{"compound": "Al on N's site in a stack of amorphous HfO2 between TiN(111) electrodes with 5.2 more O per nm²", "system": "in the electrode's outer plane at interface 1, at a site bonded to 6 Ti, 8.6×10¹³ per cm²", "method": "hybrid DFT (HSE06)", "remark": "one site in one model; the defect moves or rebonds away from this site; run without spin", "QTAIM atomic charge of Al [e]": 0.88}
{"compound": "amorphous AlF3", "system": "top Al atom (originally bonded to 5 F) carrying 2 acac (the surface has 2 F fewer), 1.39 nm² cell", "method": "r2SCAN+rVV10", "remark": "crowded by its periodic images; one site of one small amorphous model", "Bader partial charge on the aluminum atom [e]": 2.62, "total ligand charge from Bader analysis [e]": -1.66, "Δz(Al), outward positive [angstrom]": 0.15, "minimum Al-surface bond length [angstrom]": 1.77, "number of surface atoms still bonded to the Al atom": 2}